DFT results

Q: What does r2SCAN meta-GGA give for YMgIn (P-62m)?
A: The occupation n_4d per Y atom is 2.1, the centroid of the occupied Y 4d PDOS (EF = 0) is -1.82 eV, the occupation n_5s per In atom is 1.3, the centroid of the occupied In 5s PDOS (EF = 0) is -6.03 eV, the occupation n_5p per In atom is 3.2 and the centroid of the occupied In 5p PDOS (EF = 0) is -2.00 eV.

Q: What does r2SCAN meta-GGA give for HfPdCu (I4mm)?
A: The K0 is 164 GPa.